First-principles data

The (100) surface of FeCoPt (I4mm) (6.7 Å film) was studied in MACE-MPA-0 (machine-learned potential), where its surface energy per unit area equals 2.07 J m-2. Within HSE12, the (1 1 0) surface plane of Ir₄Ti₄Zr₅ (I4/m) (14.9 Å thin film) (remark: doubtful: it includes the strain energy of another functional's geometry) is found to have a surface energy per unit area of 2.32 J m-2. The (0 1 0) surface plane of AuZn₅ (P2₁/m) (12.0 Å thin film) was studied in r2SCAN+SOC (remark: doubtful: it includes the strain energy of another functional's geometry), where its surface energy per unit area equals 1.06 J m-2. The (1 1 0) surface plane of InPtZr (F-43m) (11.2 Å thin film) was studied in r2SCAN, where its surface energy per unit area equals 1.47 J m-2.